| Compound | Space group | System | Method | Longest distance from Ru to its first shell of neighbours [Å] | Change in volume [%] |
|---|---|---|---|---|---|
| Sr2Ru4Si3Ge | Amm2, #38 | pressurized to 5 GPa | DFT (r2SCAN) | 2.432 | -5.483 |